At the PET-OMat-S (machine-learned potential) level, HfPdFeGa [I-4m2] (+2.4% shear strain between [001] and [110]) shows a strain energy per atom of 1.776 meV atom⁻¹ and a tangential stress of 1.536 GPa.

According to PET-OMat-S (machine-learned potential), FeCo₃Pt [P2₁/m, monoclinic] (-0.75% biaxial strain in the (001) plane) has a strain energy per atom of 1.007 meV atom⁻¹ and a half-trace of the in-plane stress tensor (compression negative) of -1.828 GPa.